We ran HSE06 on As1 Fr3 Se3 W1 (Pnma, #62) and found that its calculated E_gap is 2.08 eV.
We ran evGW0 on Al2 Ga1 P3 (Cmc21, #36) and found that its calculated E_gap is 2.80 eV.
We ran r2SCAN+rVV10 on Cu1 In1 Mg2 Se4 (201) (Cm, #8) and found that its γ_surf is 0.60 J m-2.
We ran HSE06 on potassium hexafluoroarsenate (KAsF6) (R-3, #148) and found that its calculated E_gap is 8.15 eV.
When Hg1 In14 Se14 (R3, #146) is calculated with r2SCAN+rVV10, the volume is 30.4 Å^3/atom.
We ran r2SCAN+rVV10 on Cs2CuP (Cmcm) and found that its rigidity modulus is 7 GPa and its Young's modulus E is 18 GPa.
When Ir15 La16 O48 Y1 (011) (P-1, #2) is calculated with r2SCAN (remark: may be polar), the γ_surf is 1.53 J m-2.
When Os3 W1 Zr3 (R-3, #148) is calculated with the RPA on formation and cohesion (on r2SCAN's orbitals), the RPA cohesive energy is 7.84 eV atom⁻¹.
When O3 Sr2 Zn1 (Imm2, #44) is calculated with r2SCAN, the ρ_calc is 5.34 g/cc and the cohesive energy is 4.71 eV atom⁻¹.
We ran the study of a defect in HSE06 (with r2SCAN's lattice and size correction) on F_O in Ba3 Be2 O8 Sr3 (C2, #5) and found that its deepest defect transition level measured from the nearer of the VBM and CBM (HSE06) is 0.23 eV and its dopant donor level below the CBM (HSE06) is 0.23 eV.
We ran r2SCAN on Mn2 O6 Sn1 (2-1-12) (P-31m, #162) and found that its γ_surf is 1.50 J m-2.
We ran r2SCAN+rVV10 on Ba1 Ru1 S3 Th3 (P4/mmm, #123) and found that its E_surf for the lowest-energy termination of the most easily formed face is 0.48 J m-2.
We ran r2SCAN on B2 ScRh (Pm-3m) and found that its bulk elastic modulus is 151 GPa.
When ordered Sc0.25Al0.75N (Amm2, #38) is calculated with r2SCAN, the E_form is -1.57 eV atom⁻¹.
We ran r2SCAN on B1 Co32 Si15 (Pm, #6) and found that its maximum local magnetic moment is 1.53 Bohr magnetons, its spontaneous magnetization is 0.61 T, its magnitude of the spin polarisation of the Fermi-level density of states is 37 % and its min(E_non-FM) − EFM is 13 meV per magnetic atom.
We ran r2SCAN+U+rVV10 on Cu1 La1 O2 (P21/m, #11) and found that its net magnetic moment μ is 0.00 μB per atom.
When S28 Ti15 (P312, #149) is calculated with r2SCAN+rVV10, the ρ_calc is 3.19 g/cc, the decomposition energy ΔEd (compound minus competing phases) is 17 meV atom⁻¹, the cohesive energy is 5.25 eV atom⁻¹ and the total DOS at the Fermi energy is 0.39 per eV per atom.
When La4 N1 O1 (P4/nmm, #129) is calculated with r2SCAN, the E_form is -1.54 eV atom⁻¹.
We ran r2SCAN on Cs1 Dy1 Te2 (10-11) (R-3m, #166) and found that its γ_surf is 0.35 J m-2.
We ran r2SCAN+rVV10 on Se2 Si3 Te1 Zr3 (Pmmn, #59) and found that its net magnetic moment μ is 0.00 μB per atom.
When ScWN3 (R3c) is calculated with HSE06, the formation energy E_f of the most favorable swap defect between two different elements is 1.50 eV.
We ran r2SCAN on hexagonal antiperovskite Ba3SbN (10-10) (P63/mmc, #194) and found that its E_vac − E_VBM is 3.19 eV.
When CrMn7Si2B3 (Pmmn) is calculated with r2SCAN, the E_form is -0.31 eV atom⁻¹.
We ran r2SCAN+rVV10 on α-vanadyl sulfate and found that its rigidity modulus is 56 GPa and its Young's modulus E is 133 GPa.